Calculated properties

orthorhombic Sc₂ZrCoCu₂Al₃ (space group Amm2), neutral copper on the scandium site, 36-atom cell by r2SCAN+rVV10 → N(E) within ~0.4 eV of EF 0.736 states/eV per atom